Crystal; Symmetry; System; Theory; Remark; Result
F-terminated amorphous Al2O3 (7.2 F nm⁻²); -; "Cl atom (in Cl3Hf; bonded to Hf; Cl-Hf 2.32 Å; one of 2 alike) of reacted HfCl4 (split into Cl3Hf (on F and O) and Cl (on Al)), θ = 0.90 nm⁻²"; r²SCAN on r²SCAN+rVV10 geometries; "one small patch, and a learned potential made the glass; the surface is metastable, as it has a lower form; other products may be lower"; "Bader charge on Cl in the ground state -0.58 e; final-state Bader charge of Cl, including the core-hole charge 0.12 e; adsorbate Bader electron gain in the core-hole state (overstates charge transfer) 0.15"
NiSbSe; P2_13; after r2SCAN structural relaxation; r²SCAN + Boltzmann transport with a constant relaxation time; "this method missed its lab check on Hall coefficients for a constant mean free path; the mean Hall coefficient's sign depends on the scattering that is assumed"; weak-field ordinary Hall coefficient at 295 K -5.55 ×10⁻¹⁰ m³/C